First-principles data

hybrid DFT (HSE06) run on ordered Mg₀.₂₅Zn₀.₇₅Te (I4̄2m) finished: lattice contribution to the a-axis thermal conductivity at 300 K (HSE06 + BTE) = 12.80 W m-1 K-1, lattice thermal conductivity along the b axis at 300 K from the Boltzmann transport equation with HSE06 = 12.80 W m-1 K-1, c-axis lattice thermal conductivity at 300 K from the Boltzmann transport equation with HSE06 = 12.25 W m-1 K-1, MFP below which phonons contribute 50% of κ_lat at 300 K (HSE06, BTE) = 386.3 nm, mean lattice contribution to the thermal conductivity at 300 K with all elements monoisotopic (Boltzmann equation, HSE06) = 12.98 W m-1 K-1, fractional four-phonon scattering rate Γ_4/Γ_tot of heat-carrying phonons at 300 K from the HSE06 Boltzmann transport equation (BTE) = 19.0 %
hybrid DFT (HSE06) run on Y₂CSe (R3̄m) finished: lattice contribution to the a-axis thermal conductivity at 300 K (HSE06 + BTE) = 8.89 W m-1 K-1, lattice thermal conductivity along the b axis at 300 K from the Boltzmann transport equation with HSE06 = 8.89 W m-1 K-1, c-axis lattice thermal conductivity at 300 K from the Boltzmann transport equation with HSE06 = 9.15 W m-1 K-1, MFP below which phonons contribute 50% of κ_lat at 300 K (HSE06, BTE) = 21.5 nm, mean lattice contribution to the thermal conductivity at 300 K with all elements monoisotopic (Boltzmann equation, HSE06) = 9.32 W m-1 K-1, fractional four-phonon scattering rate Γ_4/Γ_tot of heat-carrying phonons at 300 K from the HSE06 Boltzmann transport equation (BTE) = 7.5 %
hybrid DFT (HSE06) run on Ag₂ZnSnTe₄ (I4̄) finished: lattice contribution to the a-axis thermal conductivity at 300 K (HSE06 + BTE) = 1.88 W m-1 K-1, lattice thermal conductivity along the b axis at 300 K from the Boltzmann transport equation with HSE06 = 1.88 W m-1 K-1, c-axis lattice thermal conductivity at 300 K from the Boltzmann transport equation with HSE06 = 1.83 W m-1 K-1, MFP below which phonons contribute 50% of κ_lat at 300 K (HSE06, BTE) = 114.9 nm, mean lattice contribution to the thermal conductivity at 300 K with all elements monoisotopic (Boltzmann equation, HSE06) = 1.87 W m-1 K-1, fractional four-phonon scattering rate Γ_4/Γ_tot of heat-carrying phonons at 300 K from the HSE06 Boltzmann transport equation (BTE) = 24.0 %
hybrid DFT (HSE06) run on CuCrSe2 (R3m) (remark: without scattering by spins) finished: lattice contribution to the a-axis thermal conductivity at 300 K (HSE06 + BTE) = 2.42 W m-1 K-1, lattice thermal conductivity along the b axis at 300 K from the Boltzmann transport equation with HSE06 = 2.42 W m-1 K-1, c-axis lattice thermal conductivity at 300 K from the Boltzmann transport equation with HSE06 = 1.64 W m-1 K-1, mean lattice contribution to the thermal conductivity at 300 K with all elements monoisotopic (Boltzmann equation, HSE06) = 2.17 W m-1 K-1, maximum directional lattice thermal conductivity κ_lat at T = 300 K (BTE with HSE06 force constants) = 2.42 W m-1 K-1
hybrid DFT (HSE06) run on InAlAs2 (R3m) finished: lattice contribution to the a-axis thermal conductivity at 300 K (HSE06 + BTE) = 28.73 W m-1 K-1, lattice thermal conductivity along the b axis at 300 K from the Boltzmann transport equation with HSE06 = 28.73 W m-1 K-1, c-axis lattice thermal conductivity at 300 K from the Boltzmann transport equation with HSE06 = 21.78 W m-1 K-1, MFP below which phonons contribute 50% of κ_lat at 300 K (HSE06, BTE) = 180.5 nm, mean lattice contribution to the thermal conductivity at 300 K with all elements monoisotopic (Boltzmann equation, HSE06) = 26.46 W m-1 K-1, fractional four-phonon scattering rate Γ_4/Γ_tot of heat-carrying phonons at 300 K from the HSE06 Boltzmann transport equation (BTE) = 11.8 %
hybrid DFT (HSE06) run on La4PtTe3 (Cmmm) (remark: without scattering by electrons; metallic, and in good metals electrons carry most of the heat; the lattice part leaves out scattering by electrons, so may be too high) finished: lattice contribution to the a-axis thermal conductivity at 300 K (HSE06 + BTE) = 3.46 W m-1 K-1, lattice thermal conductivity along the b axis at 300 K from the Boltzmann transport equation with HSE06 = 2.99 W m-1 K-1, c-axis lattice thermal conductivity at 300 K from the Boltzmann transport equation with HSE06 = 4.37 W m-1 K-1, mean lattice contribution to the thermal conductivity at 300 K with all elements monoisotopic (Boltzmann equation, HSE06) = 3.65 W m-1 K-1, maximum directional lattice thermal conductivity κ_lat at T = 300 K (BTE with HSE06 force constants) = 4.37 W m-1 K-1
hybrid DFT (HSE06) run on Sr₂Cu₃O₅ (Cmmm) (remark: without scattering by spins) finished: lattice contribution to the a-axis thermal conductivity at 300 K (HSE06 + BTE) = 8.88 W m-1 K-1, lattice thermal conductivity along the b axis at 300 K from the Boltzmann transport equation with HSE06 = 6.03 W m-1 K-1, c-axis lattice thermal conductivity at 300 K from the Boltzmann transport equation with HSE06 = 4.45 W m-1 K-1, mean lattice contribution to the thermal conductivity at 300 K with all elements monoisotopic (Boltzmann equation, HSE06) = 6.48 W m-1 K-1, maximum directional lattice thermal conductivity κ_lat at T = 300 K (BTE with HSE06 force constants) = 8.88 W m-1 K-1
hybrid DFT (HSE06) run on YSc₂N₃ (P3̄m1) finished: lattice contribution to the a-axis thermal conductivity at 300 K (HSE06 + BTE) = 16.76 W m-1 K-1, lattice thermal conductivity along the b axis at 300 K from the Boltzmann transport equation with HSE06 = 16.76 W m-1 K-1, c-axis lattice thermal conductivity at 300 K from the Boltzmann transport equation with HSE06 = 15.05 W m-1 K-1, MFP below which phonons contribute 50% of κ_lat at 300 K (HSE06, BTE) = 36.7 nm, mean lattice contribution to the thermal conductivity at 300 K with all elements monoisotopic (Boltzmann equation, HSE06) = 16.19 W m-1 K-1, fractional four-phonon scattering rate Γ_4/Γ_tot of heat-carrying phonons at 300 K from the HSE06 Boltzmann transport equation (BTE) = 5.9 %
hybrid DFT (HSE06) run on KLaTe₂ (R3̄m) finished: lattice contribution to the a-axis thermal conductivity at 300 K (HSE06 + BTE) = 2.86 W m-1 K-1, lattice thermal conductivity along the b axis at 300 K from the Boltzmann transport equation with HSE06 = 2.86 W m-1 K-1, c-axis lattice thermal conductivity at 300 K from the Boltzmann transport equation with HSE06 = 1.21 W m-1 K-1, MFP below which phonons contribute 50% of κ_lat at 300 K (HSE06, BTE) = 18.3 nm, mean lattice contribution to the thermal conductivity at 300 K with all elements monoisotopic (Boltzmann equation, HSE06) = 2.34 W m-1 K-1, fractional four-phonon scattering rate Γ_4/Γ_tot of heat-carrying phonons at 300 K from the HSE06 Boltzmann transport equation (BTE) = 15.2 %
hybrid DFT (HSE06) run on Ca₄Sb₂O₉ (P3̄c1) finished: lattice contribution to the a-axis thermal conductivity at 300 K (HSE06 + BTE) = 5.13 W m-1 K-1, lattice thermal conductivity along the b axis at 300 K from the Boltzmann transport equation with HSE06 = 5.13 W m-1 K-1, c-axis lattice thermal conductivity at 300 K from the Boltzmann transport equation with HSE06 = 4.97 W m-1 K-1, MFP below which phonons contribute 50% of κ_lat at 300 K (HSE06, BTE) = 37.9 nm, mean lattice contribution to the thermal conductivity at 300 K with all elements monoisotopic (Boltzmann equation, HSE06) = 5.15 W m-1 K-1, fractional four-phonon scattering rate Γ_4/Γ_tot of heat-carrying phonons at 300 K from the HSE06 Boltzmann transport equation (BTE) = 4.1 %
hybrid DFT (HSE06) run on NaCu3O2 (Ibam) finished: lattice contribution to the a-axis thermal conductivity at 300 K (HSE06 + BTE) = 4.17 W m-1 K-1, lattice thermal conductivity along the b axis at 300 K from the Boltzmann transport equation with HSE06 = 6.76 W m-1 K-1, c-axis lattice thermal conductivity at 300 K from the Boltzmann transport equation with HSE06 = 8.23 W m-1 K-1, MFP below which phonons contribute 50% of κ_lat at 300 K (HSE06, BTE) = 21.9 nm, mean lattice contribution to the thermal conductivity at 300 K with all elements monoisotopic (Boltzmann equation, HSE06) = 6.48 W m-1 K-1, fractional four-phonon scattering rate Γ_4/Γ_tot of heat-carrying phonons at 300 K from the HSE06 Boltzmann transport equation (BTE) = 15.6 %
hybrid DFT (HSE06) run on PbZn₂O₄ (Imma) finished: lattice contribution to the a-axis thermal conductivity at 300 K (HSE06 + BTE) = 7.94 W m-1 K-1, lattice thermal conductivity along the b axis at 300 K from the Boltzmann transport equation with HSE06 = 8.92 W m-1 K-1, c-axis lattice thermal conductivity at 300 K from the Boltzmann transport equation with HSE06 = 8.69 W m-1 K-1, MFP below which phonons contribute 50% of κ_lat at 300 K (HSE06, BTE) = 121.5 nm, mean lattice contribution to the thermal conductivity at 300 K with all elements monoisotopic (Boltzmann equation, HSE06) = 8.56 W m-1 K-1, fractional four-phonon scattering rate Γ_4/Γ_tot of heat-carrying phonons at 300 K from the HSE06 Boltzmann transport equation (BTE) = 8.0 %
hybrid DFT (HSE06) run on Li2CdGeTe4 (I-42m) finished: lattice contribution to the a-axis thermal conductivity at 300 K (HSE06 + BTE) = 4.32 W m-1 K-1, lattice thermal conductivity along the b axis at 300 K from the Boltzmann transport equation with HSE06 = 4.32 W m-1 K-1, c-axis lattice thermal conductivity at 300 K from the Boltzmann transport equation with HSE06 = 2.51 W m-1 K-1, MFP below which phonons contribute 50% of κ_lat at 300 K (HSE06, BTE) = 69.0 nm, mean lattice contribution to the thermal conductivity at 300 K with all elements monoisotopic (Boltzmann equation, HSE06) = 3.80 W m-1 K-1, fractional four-phonon scattering rate Γ_4/Γ_tot of heat-carrying phonons at 300 K from the HSE06 Boltzmann transport equation (BTE) = 18.4 %
hybrid DFT (HSE06) run on Ca₂Sn₃O₈ (C2/m) finished: lattice contribution to the a-axis thermal conductivity at 300 K (HSE06 + BTE) = 7.86 W m-1 K-1, lattice thermal conductivity along the b axis at 300 K from the Boltzmann transport equation with HSE06 = 11.16 W m-1 K-1, c-axis lattice thermal conductivity at 300 K from the Boltzmann transport equation with HSE06 = 12.58 W m-1 K-1, MFP below which phonons contribute 50% of κ_lat at 300 K (HSE06, BTE) = 64.9 nm, mean lattice contribution to the thermal conductivity at 300 K with all elements monoisotopic (Boltzmann equation, HSE06) = 10.41 W m-1 K-1, fractional four-phonon scattering rate Γ_4/Γ_tot of heat-carrying phonons at 300 K from the HSE06 Boltzmann transport equation (BTE) = 3.2 %
hybrid DFT (HSE06) run on Cr₂O(PO₄) (C2/c) (remark: without scattering by spins) finished: lattice contribution to the a-axis thermal conductivity at 300 K (HSE06 + BTE) = 11.74 W m-1 K-1, lattice thermal conductivity along the b axis at 300 K from the Boltzmann transport equation with HSE06 = 6.93 W m-1 K-1, c-axis lattice thermal conductivity at 300 K from the Boltzmann transport equation with HSE06 = 7.98 W m-1 K-1, mean lattice contribution to the thermal conductivity at 300 K with all elements monoisotopic (Boltzmann equation, HSE06) = 8.60 W m-1 K-1, maximum directional lattice thermal conductivity κ_lat at T = 300 K (BTE with HSE06 force constants) = 11.76 W m-1 K-1
hybrid DFT (HSE06) run on PbZn2SiN4 (Pmn21) finished: lattice contribution to the a-axis thermal conductivity at 300 K (HSE06 + BTE) = 32.60 W m-1 K-1, lattice thermal conductivity along the b axis at 300 K from the Boltzmann transport equation with HSE06 = 25.48 W m-1 K-1, c-axis lattice thermal conductivity at 300 K from the Boltzmann transport equation with HSE06 = 30.78 W m-1 K-1, MFP below which phonons contribute 50% of κ_lat at 300 K (HSE06, BTE) = 513.5 nm, mean lattice contribution to the thermal conductivity at 300 K with all elements monoisotopic (Boltzmann equation, HSE06) = 30.28 W m-1 K-1, fractional four-phonon scattering rate Γ_4/Γ_tot of heat-carrying phonons at 300 K from the HSE06 Boltzmann transport equation (BTE) = 3.6 %
hybrid DFT (HSE06) run on orthorhombic lead pyroantimonate (Ima2) finished: lattice contribution to the a-axis thermal conductivity at 300 K (HSE06 + BTE) = 1.94 W m-1 K-1, lattice thermal conductivity along the b axis at 300 K from the Boltzmann transport equation with HSE06 = 1.54 W m-1 K-1, c-axis lattice thermal conductivity at 300 K from the Boltzmann transport equation with HSE06 = 1.63 W m-1 K-1, MFP below which phonons contribute 50% of κ_lat at 300 K (HSE06, BTE) = 3.2 nm, mean lattice contribution to the thermal conductivity at 300 K with all elements monoisotopic (Boltzmann equation, HSE06) = 1.70 W m-1 K-1, fractional four-phonon scattering rate Γ_4/Γ_tot of heat-carrying phonons at 300 K from the HSE06 Boltzmann transport equation (BTE) = 16.0 %
hybrid DFT (HSE06) run on CaBeSe2 (Fdd2) finished: lattice contribution to the a-axis thermal conductivity at 300 K (HSE06 + BTE) = 3.65 W m-1 K-1, lattice thermal conductivity along the b axis at 300 K from the Boltzmann transport equation with HSE06 = 2.83 W m-1 K-1, c-axis lattice thermal conductivity at 300 K from the Boltzmann transport equation with HSE06 = 2.43 W m-1 K-1, MFP below which phonons contribute 50% of κ_lat at 300 K (HSE06, BTE) = 15.7 nm, mean lattice contribution to the thermal conductivity at 300 K with all elements monoisotopic (Boltzmann equation, HSE06) = 3.03 W m-1 K-1, fractional four-phonon scattering rate Γ_4/Γ_tot of heat-carrying phonons at 300 K from the HSE06 Boltzmann transport equation (BTE) = 9.5 %
hybrid DFT (HSE06) run on BeZnSi₂P₄ (I4̄2m) finished: lattice contribution to the a-axis thermal conductivity at 300 K (HSE06 + BTE) = 51.21 W m-1 K-1, lattice thermal conductivity along the b axis at 300 K from the Boltzmann transport equation with HSE06 = 51.21 W m-1 K-1, c-axis lattice thermal conductivity at 300 K from the Boltzmann transport equation with HSE06 = 44.10 W m-1 K-1, MFP below which phonons contribute 50% of κ_lat at 300 K (HSE06, BTE) = 605.5 nm, mean lattice contribution to the thermal conductivity at 300 K with all elements monoisotopic (Boltzmann equation, HSE06) = 51.60 W m-1 K-1, fractional four-phonon scattering rate Γ_4/Γ_tot of heat-carrying phonons at 300 K from the HSE06 Boltzmann transport equation (BTE) = 5.5 %
hybrid DFT (HSE06) run on Sr6GaN5 (P63/mcm) finished: lattice contribution to the a-axis thermal conductivity at 300 K (HSE06 + BTE) = 2.95 W m-1 K-1, lattice thermal conductivity along the b axis at 300 K from the Boltzmann transport equation with HSE06 = 2.95 W m-1 K-1, c-axis lattice thermal conductivity at 300 K from the Boltzmann transport equation with HSE06 = 4.23 W m-1 K-1, MFP below which phonons contribute 50% of κ_lat at 300 K (HSE06, BTE) = 22.4 nm, mean lattice contribution to the thermal conductivity at 300 K with all elements monoisotopic (Boltzmann equation, HSE06) = 3.38 W m-1 K-1, fractional four-phonon scattering rate Γ_4/Γ_tot of heat-carrying phonons at 300 K from the HSE06 Boltzmann transport equation (BTE) = 9.9 %
hybrid DFT (HSE06) run on NiO (nickel monoxide) (Fm3̄m) (remark: without scattering by spins) finished: lattice contribution to the a-axis thermal conductivity at 300 K (HSE06 + BTE) = 39.92 W m-1 K-1, lattice thermal conductivity along the b axis at 300 K from the Boltzmann transport equation with HSE06 = 39.92 W m-1 K-1, c-axis lattice thermal conductivity at 300 K from the Boltzmann transport equation with HSE06 = 39.92 W m-1 K-1, mean lattice contribution to the thermal conductivity at 300 K with all elements monoisotopic (Boltzmann equation, HSE06) = 41.33 W m-1 K-1, maximum directional lattice thermal conductivity κ_lat at T = 300 K (BTE with HSE06 force constants) = 39.92 W m-1 K-1 [expt.: thermal conductivity 0.37 W/(cm K) (single crystal, 310 K), thermal conductivity 45 W/(m K) (298 K)]
hybrid DFT (HSE06) run on Y2O2Se (P-3m1) finished: lattice contribution to the a-axis thermal conductivity at 300 K (HSE06 + BTE) = 14.75 W m-1 K-1, lattice thermal conductivity along the b axis at 300 K from the Boltzmann transport equation with HSE06 = 14.75 W m-1 K-1, c-axis lattice thermal conductivity at 300 K from the Boltzmann transport equation with HSE06 = 12.86 W m-1 K-1, MFP below which phonons contribute 50% of κ_lat at 300 K (HSE06, BTE) = 36.8 nm, mean lattice contribution to the thermal conductivity at 300 K with all elements monoisotopic (Boltzmann equation, HSE06) = 14.71 W m-1 K-1, HSE06 four-phonon scattering fraction for heat-carrying modes at 300 K = 5.12 %
hybrid DFT (HSE06) run on CuGa3As2Te2 (P-4m2) finished: lattice contribution to the a-axis thermal conductivity at 300 K (HSE06 + BTE) = 13.65 W m-1 K-1, lattice thermal conductivity along the b axis at 300 K from the Boltzmann transport equation with HSE06 = 13.65 W m-1 K-1, c-axis lattice thermal conductivity at 300 K from the Boltzmann transport equation with HSE06 = 7.31 W m-1 K-1, MFP below which phonons contribute 50% of κ_lat at 300 K (HSE06, BTE) = 86.9 nm, mean lattice contribution to the thermal conductivity at 300 K with all elements monoisotopic (Boltzmann equation, HSE06) = 11.83 W m-1 K-1, fractional four-phonon scattering rate Γ_4/Γ_tot of heat-carrying phonons at 300 K from the HSE06 Boltzmann transport equation (BTE) = 13.1 %
hybrid DFT (HSE06) run on LaSiBO5 (P31) finished: lattice contribution to the a-axis thermal conductivity at 300 K (HSE06 + BTE) = 3.41 W m-1 K-1, lattice thermal conductivity along the b axis at 300 K from the Boltzmann transport equation with HSE06 = 3.41 W m-1 K-1, c-axis lattice thermal conductivity at 300 K from the Boltzmann transport equation with HSE06 = 5.75 W m-1 K-1, MFP below which phonons contribute 50% of κ_lat at 300 K (HSE06, BTE) = 43.3 nm, mean lattice contribution to the thermal conductivity at 300 K with all elements monoisotopic (Boltzmann equation, HSE06) = 4.22 W m-1 K-1, fractional four-phonon scattering rate Γ_4/Γ_tot of heat-carrying phonons at 300 K from the HSE06 Boltzmann transport equation (BTE) = 4.6 %
hybrid DFT (HSE06) run on FeSi4P4 (P1) finished: lattice contribution to the a-axis thermal conductivity at 300 K (HSE06 + BTE) = 49.34 W m-1 K-1, lattice thermal conductivity along the b axis at 300 K from the Boltzmann transport equation with HSE06 = 48.70 W m-1 K-1, c-axis lattice thermal conductivity at 300 K from the Boltzmann transport equation with HSE06 = 50.14 W m-1 K-1, MFP below which phonons contribute 50% of κ_lat at 300 K (HSE06, BTE) = 166.8 nm, mean lattice contribution to the thermal conductivity at 300 K with all elements monoisotopic (Boltzmann equation, HSE06) = 49.18 W m-1 K-1, fractional four-phonon scattering rate Γ_4/Γ_tot of heat-carrying phonons at 300 K from the HSE06 Boltzmann transport equation (BTE) = 2.4 %
hybrid DFT (HSE06) run on KCuZrSe₃ (Cmcm) finished: lattice contribution to the a-axis thermal conductivity at 300 K (HSE06 + BTE) = 1.96 W m-1 K-1, lattice thermal conductivity along the b axis at 300 K from the Boltzmann transport equation with HSE06 = 0.45 W m-1 K-1, c-axis lattice thermal conductivity at 300 K from the Boltzmann transport equation with HSE06 = 1.71 W m-1 K-1, MFP below which phonons contribute 50% of κ_lat at 300 K (HSE06, BTE) = 8.3 nm, mean lattice contribution to the thermal conductivity at 300 K with all elements monoisotopic (Boltzmann equation, HSE06) = 1.38 W m-1 K-1, fractional four-phonon scattering rate Γ_4/Γ_tot of heat-carrying phonons at 300 K from the HSE06 Boltzmann transport equation (BTE) = 16.2 %
hybrid DFT (HSE06) run on AgPbF₆ (P1̄) (remark: without scattering by spins) finished: lattice contribution to the a-axis thermal conductivity at 300 K (HSE06 + BTE) = 1.14 W m-1 K-1, lattice thermal conductivity along the b axis at 300 K from the Boltzmann transport equation with HSE06 = 1.61 W m-1 K-1, c-axis lattice thermal conductivity at 300 K from the Boltzmann transport equation with HSE06 = 1.96 W m-1 K-1, mean lattice contribution to the thermal conductivity at 300 K with all elements monoisotopic (Boltzmann equation, HSE06) = 1.46 W m-1 K-1, maximum directional lattice thermal conductivity κ_lat at T = 300 K (BTE with HSE06 force constants) = 1.96 W m-1 K-1
hybrid DFT (HSE06) run on alpha-lanthanum metaborate finished: lattice contribution to the a-axis thermal conductivity at 300 K (HSE06 + BTE) = 6.26 W m-1 K-1, lattice thermal conductivity along the b axis at 300 K from the Boltzmann transport equation with HSE06 = 2.95 W m-1 K-1, c-axis lattice thermal conductivity at 300 K from the Boltzmann transport equation with HSE06 = 2.83 W m-1 K-1, MFP below which phonons contribute 50% of κ_lat at 300 K (HSE06, BTE) = 7.9 nm, mean lattice contribution to the thermal conductivity at 300 K with all elements monoisotopic (Boltzmann equation, HSE06) = 5.11 W m-1 K-1, fractional four-phonon scattering rate Γ_4/Γ_tot of heat-carrying phonons at 300 K from the HSE06 Boltzmann transport equation (BTE) = 13.1 %
hybrid DFT (HSE06) run on M-fergusonite dysprosium orthotantalate finished: lattice contribution to the a-axis thermal conductivity at 300 K (HSE06 + BTE) = 6.68 W m-1 K-1, lattice thermal conductivity along the b axis at 300 K from the Boltzmann transport equation with HSE06 = 4.24 W m-1 K-1, c-axis lattice thermal conductivity at 300 K from the Boltzmann transport equation with HSE06 = 6.57 W m-1 K-1, MFP below which phonons contribute 50% of κ_lat at 300 K (HSE06, BTE) = 21.7 nm, mean lattice contribution to the thermal conductivity at 300 K with all elements monoisotopic (Boltzmann equation, HSE06) = 5.67 W m-1 K-1, fractional four-phonon scattering rate Γ_4/Γ_tot of heat-carrying phonons at 300 K from the HSE06 Boltzmann transport equation (BTE) = 5.3 %
hybrid DFT (HSE06) run on Sc2GaTe (Cmcm) (remark: without scattering by electrons; metallic, and in good metals electrons carry most of the heat; the lattice part leaves out scattering by electrons, so may be too high) finished: lattice contribution to the a-axis thermal conductivity at 300 K (HSE06 + BTE) = 9.12 W m-1 K-1, lattice thermal conductivity along the b axis at 300 K from the Boltzmann transport equation with HSE06 = 2.97 W m-1 K-1, c-axis lattice thermal conductivity at 300 K from the Boltzmann transport equation with HSE06 = 9.82 W m-1 K-1, mean lattice contribution to the thermal conductivity at 300 K with all elements monoisotopic (Boltzmann equation, HSE06) = 7.46 W m-1 K-1, maximum directional lattice thermal conductivity κ_lat at T = 300 K (BTE with HSE06 force constants) = 9.82 W m-1 K-1
hybrid DFT (HSE06) run on Sr₂GaTaO₆ (strontium gallium tantalate) (I4/m) finished: lattice contribution to the a-axis thermal conductivity at 300 K (HSE06 + BTE) = 3.75 W m-1 K-1, lattice thermal conductivity along the b axis at 300 K from the Boltzmann transport equation with HSE06 = 3.75 W m-1 K-1, c-axis lattice thermal conductivity at 300 K from the Boltzmann transport equation with HSE06 = 4.66 W m-1 K-1, MFP below which phonons contribute 50% of κ_lat at 300 K (HSE06, BTE) = 2.9 nm, mean lattice contribution to the thermal conductivity at 300 K with all elements monoisotopic (Boltzmann equation, HSE06) = 4.06 W m-1 K-1, fractional four-phonon scattering rate Γ_4/Γ_tot of heat-carrying phonons at 300 K from the HSE06 Boltzmann transport equation (BTE) = 15.5 %
hybrid DFT (HSE06) run on Sc4C3 (I-43d) finished: lattice contribution to the a-axis thermal conductivity at 300 K (HSE06 + BTE) = 11.75 W m-1 K-1, lattice thermal conductivity along the b axis at 300 K from the Boltzmann transport equation with HSE06 = 11.75 W m-1 K-1, c-axis lattice thermal conductivity at 300 K from the Boltzmann transport equation with HSE06 = 11.75 W m-1 K-1, MFP below which phonons contribute 50% of κ_lat at 300 K (HSE06, BTE) = 23.5 nm, mean lattice contribution to the thermal conductivity at 300 K with all elements monoisotopic (Boltzmann equation, HSE06) = 12.46 W m-1 K-1, fractional four-phonon scattering rate Γ_4/Γ_tot of heat-carrying phonons at 300 K from the HSE06 Boltzmann transport equation (BTE) = 11.4 %